Computed values

With transition-state theory on optB88-vdW//r2SCAN+rVV10 (no better than guessing on published processes), we obtain for the initial uptake of bis(ethylcyclopentadienyl)ruthenium after the inhibitor butanal (100 Pa; a full layer wherever it stays) on clean (0001) surface of ruthenium versus AlN(0001) with 3/4 ML of NH₂ and 1/4 ML of NH₃ bound atop the surface Al atoms (precursor supplied at 10 Pa) (remark: r2SCAN+rVV10 missed its lab check on sticking probabilities; first steps on ideal surfaces, not a film's selectivity; this approach missed its lab check on selectivity; uptake on AlN is rough; uptake on Ru(0001) is rough) a log10 of the uptake rate on Ru(0001) over that on AlN (150 °C) of 21.4, a log10 of the uptake rate on Ru(0001) over that on AlN (250 °C) of 17.1 and a log10 of the uptake rate on Ru(0001) over that on AlN (350 °C) of 14.2.